Simulation summary

## monoclinic Hg4TeSeS2 [Cm, #8]
Stillinger-Weber (force field) results
V/N: 28 Å³ per atom

## cubic Li3Ga [Fm-3m, #225], +0.5% uniaxial strain along [111]
MACE-MPA-0 (machine-learned potential) results
V/N: 16 Å³ per atom

## cubic CsGeBr3
PBEsol results
V/N: 33 Å³ per atom

## orthorhombic CdHgBe3Se5 [Imm2, #44]
PBE results
V/N: 22 Å³ per atom

## Ru6Ir [P-3m1], at 3 GPa
PW91 results
V/N: 14 Å³ per atom

## cubic ordered Al0.75In0.25N [Pm-3m, #221], at 6 GPa
LDA results
V/N: 9 Å³ per atom

## monoclinic ZrSi3C2Ge2 [Pm, #6]
SevenNet-l3i5 (machine-learned potential) results
V/N: 17 Å³ per atom

## monoclinic SnGeSi4O12 [C2, #5]
PBEsol results
V/N: 14 Å³ per atom

## monoclinic In7AlP6Sb2 [Pm, #6]
r2SCAN results
V/N: 27 Å³ per atom

## cubic Ni2AgSn [F-43m, #216]
RPBE results
V/N: 16 Å³ per atom

## SnGe2O6 [C2], C2 order with 67% unlike pairs
PBE results
V/N: 16 Å³ per atom

## trigonal ordered Ga0.625Al0.375N [P3m1, #156], -1% uniaxial strain along [1-100]
PET-MAD-S 1.6 (machine-learned potential) results
V/N: 11 Å³ per atom